{"formula": "BiSbS3", "case": "freestanding sheet, bilayer, 180° twist, S on top of S", "xc": "HSEsol", "remark": "doubtful", "ionization energy [eV]": 6.52}
{"formula": "InSe", "case": "sheet, two layers, turned 180°, Se over In", "xc": "PBE+D3", "ionization energy [eV]": 5.66}
{"formula": "Ga2TeSe", "case": "freestanding sheet, parallel-stacked bilayer, Te on top of Se", "xc": "rev-vdW-DF2", "remark": "doubtful", "ionization energy [eV]": 5.64}
{"formula": "Al2SeS", "case": "sheet", "xc": "PW91", "remark": "doubtful", "ionization energy [eV]": 6.12}
{"formula": "HfSSe", "case": "freestanding sheet", "xc": "PBE+D3(BJ)", "ionization energy [eV]": 5.73}
{"formula": "Sb2SeTe2", "case": "sheet, two layers, parallel, Te over Sb", "xc": "r2SCAN+D3(BJ)", "remark": "doubtful", "ionization energy [eV]": 5.42}
{"formula": "WS2", "case": "freestanding sheet, parallel-stacked bilayer, S on top of W", "xc": "HSEsol", "remark": "doubtful", "ionization energy [eV]": 5.72}
{"formula": "ZrSeTe", "case": "sheet, two layers, parallel, Te over a hollow", "xc": "PBE+D3(BJ)", "remark": "doubtful: the smearing may have much effect on the result", "ionization energy [eV]": 5.27}
{"formula": "ZrS2", "case": "sheet, two layers, parallel, S over S", "xc": "DFT (r2SCAN)", "ionization energy [eV]": 6.70}
{"formula": "PbHgTe2", "case": "freestanding sheet, parallel-stacked bilayer, Te on top of Te", "xc": "rev-vdW-DF2", "remark": "doubtful", "ionization energy [eV]": 5.19}
{"formula": "PtSe2", "case": "sheet, two layers, parallel, Se over a deeper Se", "xc": "PBE+D3(BJ)", "ionization energy [eV]": 4.80}
{"formula": "SnSSe", "case": "freestanding sheet, bilayer, one layer rotated by 180°, Se directly above Sn", "xc": "r2SCAN+D3(BJ)", "remark": "doubtful", "ionization energy [eV]": 6.64}
{"formula": "MoSeTe", "case": "sheet", "xc": "PBE+D3(BJ)", "remark": "doubtful", "ionization energy [eV]": 5.46}
{"formula": "Ga2SeS", "case": "freestanding sheet", "xc": "PBEsol+D3", "remark": "doubtful", "ionization energy [eV]": 5.87}
{"formula": "WTe2", "case": "sheet, two layers, turned 180°, Te over a hollow", "xc": "DFT-PBE", "ionization energy [eV]": 4.68}
{"formula": "InGaSeTe", "case": "freestanding sheet", "xc": "DFT (LDA)", "remark": "doubtful", "ionization energy [eV]": 5.89}
{"formula": "SnSb2Te4", "case": "freestanding sheet, bilayer, one layer rotated by 180°, Te directly above Sb", "xc": "DFT (r2SCAN)", "remark": "doubtful", "ionization energy [eV]": 4.73}
{"formula": "In2SeS", "case": "freestanding sheet", "xc": "DFT (LDA)", "remark": "doubtful", "ionization energy [eV]": 6.50}
{"formula": "AsSbSe2Te", "case": "freestanding sheet, bilayer, one layer rotated by 180°, Se directly above As", "xc": "PBE+D3(BJ)", "remark": "doubtful", "ionization energy [eV]": 5.26}
{"formula": "PtSSe", "case": "freestanding sheet, parallel-stacked bilayer, S on top of Pt", "xc": "DFT-PBE", "remark": "doubtful", "ionization energy [eV]": 4.87}
{"formula": "WSSe", "case": "freestanding sheet, untwisted bilayer, S facing a hollow of the other layer", "xc": "vdW-DF-cx", "remark": "doubtful", "ionization energy [eV]": 4.47}
{"formula": "MoSe2", "case": "sheet", "xc": "rev-vdW-DF2", "ionization energy [eV]": 5.54}
{"formula": "InGaSSe", "case": "freestanding sheet, parallel-stacked bilayer, S on top of Se", "xc": "HSE06@PBE", "remark": "doubtful", "ionization energy [eV]": 5.81}
{"formula": "CaCl2", "case": "sheet, two layers, turned 180°, Cl over Cl", "xc": "optB88-vdW", "ionization energy [eV]": 8.17}
{"formula": "CdCl2", "case": "freestanding sheet, parallel-stacked bilayer, Cl on top of Cl", "xc": "DFT (LDA)", "ionization energy [eV]": 8.00}
{"formula": "GaSe", "case": "sheet, two layers, turned 180°, Se over Ga", "xc": "rVV10", "ionization energy [eV]": 5.62}
{"formula": "InGaS2", "case": "freestanding sheet", "xc": "HSE06@PBE", "remark": "doubtful", "ionization energy [eV]": 7.07}
{"formula": "Bi2SeTe2", "case": "sheet, two layers, parallel, Te over Se", "xc": "DFT (r2SCAN)", "ionization energy [eV]": 5.21}
{"formula": "GeBiSbTe4", "case": "freestanding sheet, parallel-stacked bilayer, Te on top of Ge", "xc": "r2SCAN+rVV10", "remark": "doubtful", "ionization energy [eV]": 5.37}
{"formula": "WSe2", "case": "freestanding sheet", "xc": "r2SCAN+rVV10", "ionization energy [eV]": 5.31}
{"formula": "MoSSe", "case": "freestanding sheet", "xc": "DFT (r2SCAN)", "remark": "doubtful", "ionization energy [eV]": 6.22}
{"formula": "BiSbSTe2", "case": "freestanding sheet, bilayer, one layer rotated by 180°, Te directly above Sb", "xc": "HSE06@PBE", "remark": "doubtful", "ionization energy [eV]": 5.02}